DFT results

| crystal | system | theory | result |
|---|---|---|---|
| fluorine-modified silicon (100) (starting surface: clean, p(2×2) asymmetric dimers, amount added: 3.4 atoms/nm²) | recoil ejection of SiF from the surface, kick along the outward normal to the group SiF as a whole, which has 3 Si-Si bonds to the surface and whose Si lies 1.52 Å below the highest atom, 1.18 nm² cell at 0 K, one trajectory after a recoil of 8.549 eV | r²SCAN molecular dynamics | Δr_max of the slab atoms as the ejected SiF comes clear 1.53 Å |
| (100)-oriented Si0.5Ge0.5 (2×1 surface reconstruction, termination of 1 H/dimer atom) | recoil ejection of GeH from the surface, kick along the outward normal to the group GeH as a whole, which has 2 Ge-Ge and 1 Ge-Si bonds to the surface and whose Ge lies 1.45 Å below the highest atom, 1.22 nm² cell at 0 K, one trajectory after a recoil of 8.735 eV | r²SCAN molecular dynamics | Δr_max of the slab atoms as the ejected GeH comes clear 1.11 Å |
| α-cristobalite SiO2(101) with 4.9 single silanols per nm² | recoil ejection of OH from the surface, kick along the outward normal to the group OH as a whole, which has 1 O-Si bond to the surface and whose O lies 0.18 Å below the highest atom, 1.63 nm² cell at 0 K, one trajectory after a recoil of 7.357 eV | r²SCAN molecular dynamics | Δr_max of the slab atoms as the ejected OH comes clear 1.37 Å |